At the MS-B86bl level, the (010) orthorhombic BiNa2Fr surface (Pmmn) (7.6 Å thick film) (remark: doubtful: it includes the strain energy of another functional's geometry) shows a surface energy of 0.19 J m-2.

According to LDA, the (010) orthorhombic WV2TiN2 surface (Imm2) (8.4 Å thick film) (remark: doubtful: it includes the strain energy of another functional's geometry) has a surface energy of 2.44 J m-2.

At the GGA-PBEsol level, the (001) surface of Mg3Pd3Ga2 (Cmcm) (6.5 Å film) shows a surface energy of 1.14 J m-2.

According to LDA, the (101) tetragonal IrZr2 surface (I4/mcm) (8.5 Å thick film) (remark: doubtful: it includes the strain energy of another functional's geometry) has a surface energy of 2.04 J m-2.

At the GGA-PBEsol level, the (010) orthorhombic Ag2Au6Ge surface (Cmmm) (21.1 Å thick film) shows a surface energy of 1.07 J m-2.

At the SevenNet-l3i5 (machine-learned potential) level, the (001) orthorhombic CdBaO2 surface (Pnma) (17.9 Å thick film) shows a surface energy of 0.69 J m-2.

At the WC level, the (010) monoclinic AuNaI3 surface (C2/m) (8.1 Å thick film) (remark: doubtful: it includes the strain energy of another functional's geometry) shows a surface energy of 0.14 J m-2.

At the SevenNet-l3i5 (machine-learned potential) level, the (110) tetragonal WTi2 surface (I4/mmm) (6.8 Å thick film) shows a surface energy of 1.96 J m-2.

According to HSE, the (110) orthorhombic VTiO4 surface (Pmma) (6.6 Å thick film) (remark: doubtful: it includes the strain energy of another functional's geometry) has a surface energy of 1.04 J m-2.

At the HSE level, the (100) surface of Au4Ag5In (C2/m) (21.7 Å film) (remark: doubtful: it includes the strain energy of another functional's geometry) shows a surface energy of 0.96 J m-2.

According to optB88-vdW, the (110) tetragonal Ru2VMg surface (P4/mmm) (8.4 Å thick film) (remark: doubtful: it includes the strain energy of another functional's geometry) has a surface energy of 2.42 J m-2.

At the HSE12s level, the (010) orthorhombic Sn2RuLa5 surface (Pbam) (6.2 Å thick film) (remark: doubtful: it includes the strain energy of another functional's geometry) shows a surface energy of 0.85 J m-2.

According to LDA+U, the (100) surface of KH2MnPO5 (Pmn21) (11.3 Å film) (remark: not the ground state; doubtful: it includes the strain energy of another functional's geometry) has a surface energy of 0.71 J m-2.

According to LDA, the (11-20) rhombohedral ZrLa2CaO6 surface (R-3) (6.0 Å thick film) (remark: doubtful: it includes the strain energy of another functional's geometry) has a surface energy of 0.99 J m-2.

According to r²SCAN, the (10-10) surface of KYTe2 (R-3m) (5.1 Å film) has a surface energy of 0.58 J m-2.

At the HSE level, the (110) tetragonal AlFe2Si surface (P4/mmm) (3.9 Å thick film) (remark: doubtful: it includes the strain energy of another functional's geometry) shows a surface energy of 0.87 J m-2.

At the MACE-MPA-0 (machine-learned potential) level, the (100) surface of CaPd2Sn (Pna21) (3.7 Å film) shows a surface energy of 0.87 J m-2.

According to PET-OMAD-S (machine-learned potential), the (10-11) trigonal HfCu2P2 surface (P-3m1) (8.6 Å thick film) has a surface energy of 1.74 J m-2.

According to r²SCAN+D3(BJ)-ATM, the (010) surface of K3Na2I5 (Immm) (6.8 Å film) has a surface energy of 0.16 J m-2.

At the MACE-MPA-0 (machine-learned potential) level, the (100) tetragonal Pt7ZrSi2 surface (I4/mmm) (4.0 Å thick film) shows a surface energy of 1.73 J m-2.

At the r²SCAN level, the (100) surface of Hf2Ti4In3 (C2/m) (13.8 Å film) shows a surface energy of 1.74 J m-2.

At the GGA-PBEsol level, the (100) monoclinic AgMo5 surface (P2/m) (5.3 Å thick film) shows a surface energy of 2.80 J m-2.

According to LDA, the (101) tetragonal AlAu8 surface (I4/mmm) (3.6 Å thick film) (remark: doubtful: it includes the strain energy of another functional's geometry) has a surface energy of 1.69 J m-2.

At the HSE level, the (110) cubic FeRbCs2F6 surface (Fm-3m) (6.5 Å thick film) shows a surface energy of 0.26 J m-2.